First-principles data

1. a-InGaZnO4 (low density, 5.53 g/cc), hydroxyl's H at interstitial H (charge -1; with two electrons trapped on metals): DFT-r2SCAN (remark: such values missed their lab check, which had only other elements; a learned potential made the glass; some sites may ionize in a larger cell; some sites aren't minima in HSE06; most sites include a lasting rearrangement of the glass; most sites are probably less stable than at charge +1) mean abs(C_Q) for ²H over 32 sites 0.248 MHz, magnitude of the ²H NQCC C_Q, lowest of 32 sites 0.149 MHz, max. absolute ²H QCC (C_Q, 32 sites) 0.308 MHz, 1σ variation over 32 sites in the unsigned ²H NMR quadrupolar coupling C_Q 0.044 MHz, unsigned quadrupolar coupling C_Q of the ²H nucleus, average of the 5 sites where its oxygen atom has bonds to 1 Ga and 1 Zn 0.268 MHz, size of the quadrupole coupling C_Q of ²H (mean over the 3 sites where its O is bonded to 2 In) 0.267 MHz